Crystal & Symmetry & Case & Method & Remark & Perpendicular strain ε$_⊥$ along the (001) normal [%] \\
\hline
Li$_4$Ti$_2$SiGeO$_{10}$ & No. 115 & +2.4% biaxial strain parallel to (001) & PBEsol & - & -3.868 \\
cuprite (copper(I) oxide) & - & -1.2% biaxial strain parallel to (001) & PBEsol & doubtful & 2.200 \\
beta-beryllium oxide & - & -2% biaxial strain parallel to (001) & PBEsol & - & 1.116 \\
Cs$_3$TiF$_7$ & No. 127 & -2.4% biaxial strain parallel to (001) & PBE & - & 2.168 \\
beta-Sn & I41/amd & -2% biaxial strain in the (001) plane & PBEsol & - & 1.153 \\
MoAg & No. 123 & +1.2% biaxial strain parallel to (001) & PBEsol & - & -1.248 \\
lanthanum oxytelluride & No. 139 & -2% biaxial strain parallel to (001) & PBE & - & 1.510 \\
ordered inverse spinel magnesium orthotitanate & - & -3% biaxial strain parallel to (001) & LDA & - & 3.455 \\
In$_4$GaAs$_2$Sb$_3$ & No. 160 & +3% biaxial strain parallel to (001) & PBE & - & -1.675 \\
alpha-tin monoxide & - & -1.5% biaxial strain parallel to (001) & PBE+D3(BJ) & - & 0.866 \\
Ba$_2$HfTe$_4$ & No. 139 & +1.6% biaxial strain parallel to (001) & PBEsol & - & -0.872 \\
PZO & No. 99 & +0.75% biaxial strain parallel to (001) & PBEsol & - & -0.743 \\
Mn$_3$Co$_3$Sn$_2$ & No. 115 & -1.6% biaxial strain parallel to (001) & PBEsol & - & 1.803 \\
Ba$_2$Mn$_2$Sb$_3$Bi & No. 107 & -3% biaxial strain parallel to (001) & PBE & - & 2.710 \\
Sr2ZrVO6 & P4/mmm & +1.5% biaxial strain in the (001) plane & PBE & - & -0.849 \\
CaBe2Ge2-type LaNi$_2$As$_2$ & - & -1.2% biaxial strain parallel to (001) & PBE & - & 1.288 \\
Pb$_2$ZrNbO$_6$ & No. 99 & +1.2% biaxial strain parallel to (001) & r2SCAN & - & -1.194 \\
pre-perovskite PbTiO3 & I4/m & +2.25% biaxial strain in the (001) plane & PBEsol & - & -1.087 \\
SnSi4C5 & I-4m2 & -0.75% biaxial strain in the (001) plane & PBE & - & 0.532 \\
calcium fluoride & No. 136 & +3.6% biaxial strain parallel to (001) & PBE & - & -2.282 \\
Ca$_2$ScVO$_6$ & No. 87 & -2% biaxial strain parallel to (001) & PBE & - & 1.386 \\
W$_2$AuAl$_5$ & No. 123 & +0.5% biaxial strain parallel to (001) & PBE & - & -0.291 \\
Fe2Pt3Co3 & P4mm & +1.6% biaxial strain in the (001) plane & PBEsol & - & -2.007 \\
Co$_2$Pt$_3$Si$_{10}$ & No. 139 & +2.4% biaxial strain parallel to (001) & r2SCAN & - & -2.927 \\